r2SCAN run on Mo4CoGaSe5S3 in Cm finished: maximum spin magnetic moment on a single atom = 1.460 μ_B